DFT results

We ran ωB97M-V//r2SCAN+rVV10 on the reaction O-H* + Hf(MeCp)2Me(OMe) → O-Hf(MeCp)2Me* + MeOH (Hf(MeCp)2Me(OMe) = methoxo(methyl)bis(methylcyclopentadienyl)hafnium) on a-HfO2 slab with 6.7 surface OH per nm² (surface cell area 1.19 nm²) (remark: not checked against measurements; one patch of a glass that a learned potential made) and found that its energy of the adsorbed products relative to the separated reactants is -0.84 eV, its overall reaction energy, separated reactants to separated products is -0.14 eV, its overall reaction energy, separated reactants to separated products (annealed surface) is -0.82 eV and its product desorption energy is 0.70 eV.
We ran HSE06 on r2SCAN geometries on an In atom (bonded to 5 O; 2.79 Å from the defect) at an O vacancy holding one H (charge +1; as H on metal; the missing O was bonded to 3 In; nearest metals In at 1.9 Å, In at 2.2 Å, In at 2.8 Å, In at 3.3 Å and In at 3.6 Å) in amorphous In-Ga-Zn-O (In:Ga:Zn = 10:1:1) (remark: such values missed their lab check, which had only other elements; a learned potential made the glass) and found that its ¹¹⁵In quadrupolar coupling constant C_Q is 330 MHz.
When a surface O atom (bonded to H and Si, and to Hf of the adsorbate; 0.3 Å below the adsorbate-free surface's top heavy atom) beside intact adsorbed HfCl4 on dried amorphous SiO2 surface with strained, exposed Si and a free OH density of 1.4 nm⁻² (adsorbate coverage of 0.69 per nm²) is calculated with PBEsol ΔSCF on r2SCAN+rVV10 geometries (remark: its lab check passed, but had no case like this; one small patch, and a learned potential made the glass; the surface is metastable, as it has a lower form; at best metastable, as a reacted form is lower), the O 1s core-level binding energy (CLBE, from the surface's pre-adsorption vacuum level, aligned to one measured peak) is 539.61 eV and the O 1s chemical shift referenced to the substrate's own O 1s line is 1.44 eV.
We ran PBE0-D3(BJ) on gaseous BF3(OH2) and found that its magnitude of the dipole moment is 4.54 D, its E_HOMO is -10.91 eV, its computed frontier orbital energy gap is 9.90 eV, its E_ZPVE is 99.6 kJ mol⁻¹, its absolute entropy at 298 K (standard state) is 317 J/(mol K) and its harmonic frequency of the mode with the highest IR intensity is 1346 cm-1.
When a Zn atom (bonded to 4 O at 1.84 to 2.11 Å) in amorphous indium zinc oxide with an atomic In:Zn ratio of 1:5 (defect-free quenched configuration #2) is calculated with r2SCAN (remark: such values missed their lab check; a learned potential made the glass; the sign means little, as η is near 1), the ⁶⁷Zn C_Q is -31.2 MHz and the electric field gradient asymmetry parameter is 0.94.
When an O atom (in C4H12HfO4; bonded to C and Hf, and to Si of the surface; one of 2 alike) of reacted Hf(OMe)4 (turned into C4H12Cl2HfO4 (with Cl2 from the slab, on Si)) on Si(100)-(2×1), with one Cl on each dimer atom (coverage 0.85 per nm²) is calculated with HSE06 ΔSCF on r2SCAN+rVV10 geometries (remark: its lab check passed, but had no case like this; other products may be lower), the O 1s core-level binding energy (CLBE, from the surface's pre-adsorption vacuum level, aligned to one measured peak) is 537.91 eV.
When atomic H adsorbed on a free monolayer of MoS2 (coverage 0.72 per nm²) is calculated with ωB97M-V//r2SCAN+rVV10 (remark: not checked against measurements), the E_ads (negative for stable adsorption) is -0.81 eV and the binding energy relative to ½ H2 (negative = more stable than ½ H2) is 1.55 eV.
We ran r2SCAN on a freestanding 1.71-nm-thick (110)-oriented thin film of NiSi2 (space group Fm-3m) (thickness 9 ML, temperature 300 K, current direction [1-10]) (remark: not checked against measurements) and found that its width-normalized ballistic conductance at ΔEF = -0.2 eV is 7.77 G₀/nm, its width-normalized ballistic conductance at ΔEF = -0.1 eV is 8.08 G₀/nm, its width-normalized ballistic conductance at ΔEF = +0.1 eV is 9.55 G₀/nm and its width-normalized ballistic conductance at ΔEF = +0.2 eV is 10.5 G₀/nm.
We ran r2SCAN + a Boltzmann size-effect model on MgAlSi (space group Pnma) ((110) single crystal, transport along [1-10], fully diffuse surface scattering (p = 0)) (remark: not checked against measurements; its bulk resistivity comes from a calculation that missed its lab check) and found that its electrical resistivity at T = 295 K for a square cross-section interconnect line with 5 nm width is 109 micro-ohm cm, its electrical resistivity at T = 295 K for a square cross-section interconnect line with 10 nm width is 68.6 micro-ohm cm and its electrical resistivity at T = 295 K for a square cross-section interconnect line with 20 nm width is 47.9 micro-ohm cm.
We ran r2SCAN on Rh diffusing by the vacancy mechanism in Al3Sc (space group Pm-3m) (on the Al sublattice, in a pair with one Al vacancy) (remark: not checked against measurements) and found that its vacancy–solute binding energy, positive for attraction is -0.12 eV.
We ran scalar-relativistic r2SCAN on a single gas-phase pair of neutral Hf and Au atoms (lowest potential curve found, separated-atom asymptote set to zero) (remark: not checked against measurements; lacks spin-orbit coupling, which matters here) and found that its potential energy of interaction with the atoms 1.8 Å apart is 4.849 eV, its potential energy of interaction with the atoms 2 Å apart is -0.357 eV and its potential energy of interaction with the atoms 2.2 Å apart is -2.483 eV.
When the reaction Ru(EtCp)(dmpd) → Ru(dmpd)* + EtCp* (Ru(EtCp)(dmpd) = (2,4-dimethylpentadienyl)(ethylcyclopentadienyl)ruthenium) at a full inhibitor layer of butylphosphonic acid (bound by BuPO3H2 → PC4H10O3* + ½ H2; 5.6 per nm²), less one molecule per cell, on TiN(100) (clean surface) (at a gas pressure of 10 Pa, in a 1.78 nm² simulation cell) is calculated with transition-state theory on r2SCAN+rVV10 (remark: not checked against measurements; a surface atom is drawn up, over an unknown barrier; from a constrained structure, not a true saddle; its electronic state is in doubt; the final products' energy is unknown; the top may be a constrained point on the way into the layer; with estimated vibrations), the log10 of the net turnover frequency in s⁻¹ at 150 °C, neglecting competing reactions is -92.9, the log10 of the net turnover frequency in s⁻¹ at 250 °C, neglecting competing reactions is -75.5 and the log10 of the net turnover frequency in s⁻¹ at 350 °C, neglecting competing reactions is -63.6.
We ran B3LYP-D4/C-PCM on the aqueous cleavage of the Si-C bond of Si(OH)3-C≡CH (a cluster model of a low-k film, as made or after a plasma) by HF2⁻ (3 further explicit waters, etchant at 1 mol/L, associative path) (remark: this method missed its lab check; B3LYP-D4 and ωB97M-V disagree, so the saddle may be misplaced) and found that its ΔG(lower → upper point) at T = 25 °C using the barrier-determining pair from ωB97M-V is 90.4 kJ mol⁻¹.
We ran LC-ωPBE-D3(BJ)/SMD//B3LYP-D4 on the aqueous cleavage of the Zn-O bond of Zn(OH)(H2O)2-OZn(OH)(H2O)2 (a cluster model of an oxide of In, Ga, Zn or Sn, such as IGZO or ITO) by F⁻ (3 further explicit waters, etchant at 1 mol/L, a path on which the metal first binds the new group) (remark: this method missed its lab check; includes the metal's uptake of water; the metal may hold too few waters; forms with a further bridge, which can be much lower, were left out) and found that its ΔGRC relative to isolated reactants (T = 25 °C) is 1.5 kJ mol⁻¹, its ΔG_TS1 relative to the sum of the isolated reactants (Zn–F bond making, T = 25 °C) is 26.8 kJ mol⁻¹, its intermediate free energy referenced to the free reactants (bond not yet broken, entering group other than water bonded to the metal, 25 °C) is 3.1 kJ mol⁻¹, its G(TS2) − G(separated reactants) for the Zn–O bond-breaking step at 25 °C is 33.9 kJ mol⁻¹ and its ΔGPC relative to isolated reactants (T = 25 °C) is 16.8 kJ mol⁻¹.
When gaseous WPhCl5 (name: pentachloro(phenyl)tungsten) is calculated with ωB97M-V//ωB97X-D3(BJ), the contribution of carbon 2p atomic orbitals to the molecular orbital that loses an electron on vertical ionization is 83 %, the contribution of chlorine 3p atomic orbitals to the molecular orbital that loses an electron on vertical ionization is 12 % and the RMS radius of the orbital vacated by vertical ionization is 2.2 Å.
We ran r2SCAN on an O atom (bonded to 1 In, 1 Ga and 2 Zn; 3.30 Å from the defect) at interstitial H (charge -1; as H on metal; nearest metals Ga at 1.7 Å, Zn at 1.8 Å, Zn at 2.6 Å, In at 3.0 Å and Ga at 3.1 Å) in a-InGaZnO4 cooled at a rate of 270 × 10¹² K/s (remark: not checked against measurements; a learned potential made the glass; usually not the lowest form at this charge; without the cell's charged background, about 0.2 eV higher per unit of positive charge; with the core hole its sign may differ) and found that its O 1s binding energy shift without final-state effects, relative to the O average in the defect-free film is 0.55 eV and its ΔEB(O 1s, initial state) with respect to the same site in the defect-free cell is -0.09 eV.